{"compound": "ZnAgAsO4", "space_group": "Cmcm", "method": "HSE06", "density [g cm⁻³]": 5.981, "nearest-neighbor distance averaged over all atoms [angstrom]": 1.817, "a-axis lattice constant [angstrom]": 5.655, "lattice parameter b [angstrom]": 8.846, "unit-cell parameter c [angstrom]": 6.930, "mean Zn-site bond distance (CN = 6) [angstrom]": 2.198}
{"compound": "LiCuSc2Te4", "space_group": "I-42m", "method": "HSE06", "density [g cm⁻³]": 4.333, "nearest-neighbor distance averaged over all atoms [angstrom]": 2.700, "a-axis lattice constant [angstrom]": 6.384, "unit-cell parameter c [angstrom]": 12.62, "mean Te-site bond distance (CN = 4) [angstrom]": 2.755}
{"compound": "Mg5Au", "space_group": "P4/mmm", "method": "r2SCAN", "density [g cm⁻³]": 4.208, "nearest-neighbor distance averaged over all atoms [angstrom]": 2.967, "a-axis lattice constant [angstrom]": 3.299, "unit-cell parameter c [angstrom]": 11.55, "mean Au-site bond distance (CN = 8) [angstrom]": 2.805}
{"compound": "SrYSi", "space_group": "I4/mmm", "method": "r2SCAN", "density [g cm⁻³]": 3.761, "nearest-neighbor distance averaged over all atoms [angstrom]": 3.163, "a-axis lattice constant [angstrom]": 4.656, "unit-cell parameter c [angstrom]": 16.67, "mean Si-site bond distance (CN = 10) [angstrom]": 3.336}
{"compound": "CaIn3Pd4", "space_group": "Im-3m", "method": "r2SCAN", "density [g cm⁻³]": 9.222, "nearest-neighbor distance averaged over all atoms [angstrom]": 2.872, "a-axis lattice constant [angstrom]": 6.633, "average bond length from Ca to its 8 closest atoms [angstrom]": 2.872, "average bond length from In to its 8 closest atoms [angstrom]": 2.872}
{"compound": "CoGe2", "space_group": "C2/m", "method": "r2SCAN", "density [g cm⁻³]": 7.923, "nearest-neighbor distance averaged over all atoms [angstrom]": 2.393, "a-axis lattice constant [angstrom]": 8.317, "lattice parameter b [angstrom]": 3.396, "unit-cell parameter c [angstrom]": 7.015, "conventional unit-cell parameter β [deg]": 120.2, "measured": "CoGe2 (face-centered orthorhombic): density 7.5 g/cm³"}
{"compound": "MgRh2PdB", "space_group": "P4/mmm", "method": "r2SCAN", "density [g cm⁻³]": 8.386, "nearest-neighbor distance averaged over all atoms [angstrom]": 2.215, "a-axis lattice constant [angstrom]": 4.082, "unit-cell parameter c [angstrom]": 4.128, "mean Pd-site bond distance (CN = 2) [angstrom]": 2.064}
{"compound": "VMnF6", "space_group": "R-3", "method": "r2SCAN", "remark": "not the ground state", "density [g cm⁻³]": 3.476, "nearest-neighbor distance averaged over all atoms [angstrom]": 1.879, "a-axis lattice constant [angstrom]": 5.145, "unit-cell parameter c [angstrom]": 13.74, "mean Mn-site bond distance (CN = 6) [angstrom]": 2.083}
{"compound": "W2Mo3", "space_group": "R-3m", "method": "r2SCAN", "density [g cm⁻³]": 13.83, "nearest-neighbor distance averaged over all atoms [angstrom]": 2.731, "a-axis lattice constant [angstrom]": 4.468, "unit-cell parameter c [angstrom]": 13.66, "mean W-site bond distance (CN = 14) [angstrom]": 2.916}
{"compound": "Al3BSb3As", "space_group": "Amm2", "method": "r2SCAN", "density [g cm⁻³]": 4.435, "nearest-neighbor distance averaged over all atoms [angstrom]": 2.393, "a-axis lattice constant [angstrom]": 4.098, "lattice parameter b [angstrom]": 8.275, "unit-cell parameter c [angstrom]": 11.75, "mean shortest distance from Sb to any other atom [angstrom]": 2.355}
{"compound": "Sr2OS", "space_group": "R-3m", "method": "HSE06", "density [g cm⁻³]": 4.222, "nearest-neighbor distance averaged over all atoms [angstrom]": 2.745, "a-axis lattice constant [angstrom]": 3.939, "unit-cell parameter c [angstrom]": 19.61, "mean Sr-site bond distance (CN = 6) [angstrom]": 2.805}
{"compound": "LiHfNO", "space_group": "Pmmn", "method": "HSE06", "density [g cm⁻³]": 8.466, "nearest-neighbor distance averaged over all atoms [angstrom]": 2.119, "a-axis lattice constant [angstrom]": 3.168, "lattice parameter b [angstrom]": 4.267, "unit-cell parameter c [angstrom]": 6.252, "mean Hf-site bond distance (CN = 6) [angstrom]": 2.146}
{"compound": "ZrTiO4", "space_group": "Pc", "method": "r2SCAN", "density [g cm⁻³]": 5.129, "nearest-neighbor distance averaged over all atoms [angstrom]": 1.912, "a-axis lattice constant [angstrom]": 4.966, "lattice parameter b [angstrom]": 4.959, "unit-cell parameter c [angstrom]": 5.370, "conventional unit-cell parameter β [deg]": 96.11, "measured": "ZrTiO4 (orthorhombic, Pbcn): density 5.06 g/cm³"}
{"compound": "Ba2STe", "space_group": "R-3m", "method": "PBEsol", "density [g cm⁻³]": 4.950, "nearest-neighbor distance averaged over all atoms [angstrom]": 3.266, "a-axis lattice constant [angstrom]": 4.673, "unit-cell parameter c [angstrom]": 23.12, "mean Ba-site bond distance (CN = 6) [angstrom]": 3.318}
{"compound": "SrMgInZn", "space_group": "R3m", "method": "r2SCAN", "density [g cm⁻³]": 4.388, "nearest-neighbor distance averaged over all atoms [angstrom]": 2.957, "a-axis lattice constant [angstrom]": 4.709, "unit-cell parameter c [angstrom]": 17.27, "mean In-site bond distance (CN = 10) [angstrom]": 3.179}
{"compound": "NaLi2Bi", "space_group": "R3m", "method": "PBEsol", "density [g cm⁻³]": 3.986, "nearest-neighbor distance averaged over all atoms [angstrom]": 2.845, "a-axis lattice constant [angstrom]": 4.804, "unit-cell parameter c [angstrom]": 15.38, "mean Bi-site bond distance (CN = 10) [angstrom]": 3.051}
{"compound": "BaMgZn", "space_group": "P4/nmm", "method": "r2SCAN", "density [g cm⁻³]": 3.958, "nearest-neighbor distance averaged over all atoms [angstrom]": 3.081, "a-axis lattice constant [angstrom]": 4.609, "unit-cell parameter c [angstrom]": 8.964, "mean Zn-site bond distance (CN = 4) [angstrom]": 2.882}
{"compound": "Li2ZnGeTe4", "space_group": "I-42m", "method": "r2SCAN", "density [g cm⁻³]": 4.657, "nearest-neighbor distance averaged over all atoms [angstrom]": 2.645, "a-axis lattice constant [angstrom]": 6.052, "unit-cell parameter c [angstrom]": 12.89, "mean Te-site bond distance (CN = 4) [angstrom]": 2.679}
{"compound": "SnGeBi2Se5", "space_group": "R3m", "method": "r2SCAN+rVV10", "density [g cm⁻³]": 6.651, "nearest-neighbor distance averaged over all atoms [angstrom]": 2.805, "a-axis lattice constant [angstrom]": 4.071, "unit-cell parameter c [angstrom]": 52.42, "avg. 1NN shell distance (Se site) [angstrom]": 2.984}
{"compound": "K2AuH", "space_group": "R-3m", "method": "HSE06", "density [g cm⁻³]": 3.735, "nearest-neighbor distance averaged over all atoms [angstrom]": 3.052, "a-axis lattice constant [angstrom]": 4.338, "unit-cell parameter c [angstrom]": 22.61, "mean K-site bond distance (CN = 6) [angstrom]": 3.143}
{"compound": "AgAu", "space_group": "Pmma", "method": "r2SCAN", "density [g cm⁻³]": 14.53, "nearest-neighbor distance averaged over all atoms [angstrom]": 2.852, "average bond length from Au to its 12 closest atoms [angstrom]": 2.911, "average bond length from Ag to its 12 closest atoms [angstrom]": 2.909}
{"compound": "Te2SeSO8", "space_group": "Cm", "method": "HSE06", "density [g cm⁻³]": 4.329, "nearest-neighbor distance averaged over all atoms [angstrom]": 1.704, "a-axis lattice constant [angstrom]": 13.20, "lattice parameter b [angstrom]": 6.653, "conventional unit-cell parameter β [deg]": 108.4, "average bond length from S to its 3 closest atoms [angstrom]": 1.541}
{"compound": "Mo2Co3Ag", "space_group": "P-6m2", "method": "r2SCAN", "density [g cm⁻³]": 9.716, "nearest-neighbor distance averaged over all atoms [angstrom]": 2.611, "a-axis lattice constant [angstrom]": 2.698, "unit-cell parameter c [angstrom]": 12.91, "mean Ag-site bond distance (CN = 12) [angstrom]": 2.730}
{"compound": "Nb3Mo5", "space_group": "P-4m2", "method": "r2SCAN", "density [g cm⁻³]": 9.615, "nearest-neighbor distance averaged over all atoms [angstrom]": 2.764, "a-axis lattice constant [angstrom]": 4.525, "unit-cell parameter c [angstrom]": 6.397, "mean Nb-site bond distance (CN = 8) [angstrom]": 2.774}
{"compound": "C15 NbCo2", "space_group": "Fd-3m", "system": "biaxial ε_∥ = +2%, (001) plane", "method": "r2SCAN", "density [g cm⁻³]": 9.213, "nearest-neighbor distance averaged over all atoms [angstrom]": 2.488, "minimum first-shell distance around Nb [angstrom]": 2.738, "maximum distance from Nb to its first-shell neighbors [angstrom]": 2.912, "out-of-plane strain ε_⊥ for the (001) orientation [%]": -1.751}
{"compound": "Ta2Nb4Mo5W", "space_group": "I4/mmm", "method": "r2SCAN", "density [g cm⁻³]": 11.59, "nearest-neighbor distance averaged over all atoms [angstrom]": 2.783, "a-axis lattice constant [angstrom]": 4.549, "unit-cell parameter c [angstrom]": 19.34, "average bond length from Mo to its 8 closest atoms [angstrom]": 2.787, "average bond length from W to its 8 closest atoms [angstrom]": 2.792}
{"compound": "Sn6S3TeSe2", "space_group": "Cm", "method": "PBEsol", "density [g cm⁻³]": 5.901, "nearest-neighbor distance averaged over all atoms [angstrom]": 2.889, "a-axis lattice constant [angstrom]": 7.219, "lattice parameter b [angstrom]": 12.57, "unit-cell parameter c [angstrom]": 7.211, "conventional unit-cell parameter β [deg]": 109.8}
{"compound": "La2In2Se5S", "space_group": "Cm", "method": "rVV10", "density [g cm⁻³]": 5.030, "nearest-neighbor distance averaged over all atoms [angstrom]": 2.755, "a-axis lattice constant [angstrom]": 19.93, "lattice parameter b [angstrom]": 4.396, "unit-cell parameter c [angstrom]": 7.617, "conventional unit-cell parameter β [deg]": 112.5}
{"compound": "Ba4SeSH4", "space_group": "Cmmm", "method": "HSE06", "density [g cm⁻³]": 4.686, "nearest-neighbor distance averaged over all atoms [angstrom]": 2.789, "a-axis lattice constant [angstrom]": 5.843, "lattice parameter b [angstrom]": 13.79, "unit-cell parameter c [angstrom]": 5.844, "average bond length from Se to its 8 closest atoms [angstrom]": 3.446}
{"compound": "Ti4WRu3", "space_group": "I4/mmm", "method": "r2SCAN", "density [g cm⁻³]": 9.545, "nearest-neighbor distance averaged over all atoms [angstrom]": 2.671, "a-axis lattice constant [angstrom]": 4.362, "unit-cell parameter c [angstrom]": 12.41, "mean Ti-site bond distance (CN = 8) [angstrom]": 2.676}
{"compound": "MnNiPtAl", "space_group": "F-43m", "method": "r2SCAN", "density [g cm⁻³]": 10.36, "nearest-neighbor distance averaged over all atoms [angstrom]": 2.595, "a-axis lattice constant [angstrom]": 5.993, "mean Ni-site bond distance (CN = 8) [angstrom]": 2.595}
{"compound": "Cd7HgSe8", "space_group": "P3m1", "method": "r2SCAN", "density [g cm⁻³]": 5.804, "nearest-neighbor distance averaged over all atoms [angstrom]": 2.657, "a-axis lattice constant [angstrom]": 4.345, "unit-cell parameter c [angstrom]": 28.34, "mean Se-site bond distance (CN = 4) [angstrom]": 2.659}